Crystal	Space group	Theory	Debye temperature derived from elastic moduli [K]
InCd2AgS4	I-42m, #121	DFT-PBEsol	214.9
InAl5N4As2	R3	DFT-PBEsol	434.0
Cu3Nb	P4/mmm, #123	BEEF-vdW	335.2
AgPbO2	P4/mmm, #123	DFT-PBEsol	275.9
Y3SeP2	Immm, #71	DFT-r2SCAN	410.5
SnCdHgZnS4	Pm	DFT-r2SCAN	134.3
AlYLa2O6	R-3, #148	DFT-PBEsol	403.2
Rh2AgSi	P4/mmm, #123	DFT-PBEsol	383.6
Al2InNP2	Imm2, #44	PET-OMat-S (machine-learned potential)	460.0
AlGa2Ti	I-4m2, #119	DFT-HSE06	518.8
In3GaAsSb3	Pm	PET-OMat-S (machine-learned potential)	199.6
KInSi2O6	C2/c	MACE-MPA-0 (machine-learned potential)	531.2
Zn4BeS5	I-4m2, #119	DFT-HSE06	399.4
TaCu3S3Te	R3m, #160	DFT (LDA)	273.4
potassium tin tribromide	R3c, #161	DFT-r2SCAN	85.07
AlInZrHf	P4mm, #99	DFT-HSE06	332.8